DFT results

TiMnFe2Ir2Al2 (P-4m2, tetragonal), P-4m2 order with 67% unlike pairs by PET-OMat-S (machine-learned potential) => relative energy vs. the P-4m2 ordering with 100% heteroatomic pairs 53.83 meV per atom
Ti2FeIr2CuGa2 (I222) by DFT-r2SCAN (remark: doubtful: it includes the strain energy of another functional's geometry) => relative energy vs. the P-4m2 ordering with 100% heteroatomic pairs 31.28 meV per atom
Mg2HfZrRh2Ga2 (P-4m2), P-4m2 order with 33% unlike pairs by r²SCAN+rVV10 (remark: doubtful: it includes the strain energy of another functional's geometry) => relative energy vs. the P-4m2 ordering with 100% heteroatomic pairs 29.06 meV per atom
ZrTiFe2Ir2Ga2 (P-4m2), P-4m2 order with 67% unlike pairs by MS-B86bl (remark: doubtful: it includes the strain energy of another functional's geometry) => relative energy vs. the P-4m2 ordering with 100% heteroatomic pairs 83.56 meV per atom